Crystal; Case; Theory; Result
pre-reactive complex in the gas-phase insertion reaction of CuCl with SiH₂ to give Cu(SiH₂Cl); in the singlet electronic state; ωB97X-D3(BJ); "Cu-Cl bond length (bond that breaks during the reaction) 2.10 Å; MBO of the Cu–Cl bond that breaks in the reaction 0.98; r(Cu–Si) for the bond made in the reaction 2.17 Å; Mayer bond order of the Cu–Si bond formed in the reaction 1.07; r(Si–Cl) for the bond made in the reaction 4.27 Å; Mayer bond order of the Si–Cl bond formed in the reaction 0.07"
gaseous CuClBr; name: bromochlorocopper; ωB97X-D3(BJ); "Cu–Cl distance 2.062 Å; Cu–Br distance 2.184 Å; θ(Br–Cu–Cl) 179 deg"
gas-phase abstraction CuCl + H → Cu + HCl; -; ωB97X-D3(BJ); "bond length r(Cu–Cl) (reactant 1, reacting bond) 2.08 Å; Mayer bond order of the first reactant's reacting copper–chlorine bond 0.94; Hirshfeld partial charge on the Cu atom of the first reactant 0.42 e"
the gas-phase protolysis CuCl + HN(CH3)2 → Cu(N(CH3)2) + HCl; -; ωB97X-D3(BJ); "bond length r(Cu–Cl) (reactant 1, reacting bond) 2.08 Å; Mayer bond order of the first reactant's reacting copper–chlorine bond 0.94; Hirshfeld partial charge on the Cu atom of the first reactant 0.42 e; length of the reacting H–N bond in the second reactant 1.01 Å; Mayer bond order (MBO) of the reactive H–N bond in the second reactant 0.98"